Simulation summary

PBEsol predicts that Al₅P₂AsSb₂ (R3m) has a Debye temperature (elastic) of 364.9 K.

PBEsol gives Ta2MoLi (P4/mmm) a Debye temperature (elastic) of 303.1 K.

PBEsol predicts that Zr2PdAu (P4/mmm) has a Debye temperature (elastic) of 217.6 K.

PET-OMat-S (machine-learned potential) gives SrCa₃Ru₄P₄ (I4mm) a Debye temperature (elastic) of 348.4 K.

optB88-vdW gives SrLiSb (P6̄m2) a Debye temperature (elastic) of 254.4 K.

PBEsol gives BaMgTe₂ (R3̄m) a Debye temperature (elastic) of 194.2 K.

PBEsol predicts that ScIn₃O₆ (P6̄m2) has a Debye temperature (elastic) of 423.8 K.

r2SCAN gives PbSiO₄ (C222₁) a Debye temperature (elastic) of 202.4 K.